formula  space group  case  functional  remark  result
Ti2NbBa3O9  P-3m1  -  LDA  -  density of states within about 0.4 eV of the Fermi level 0.199 states/eV per atom
WTa4C5  C2/m  (1 0 0) slab, film thickness 4.5 Å  HSE06  doubtful: it includes the strain energy of another functional's geometry  surface energy 3.55 J/m2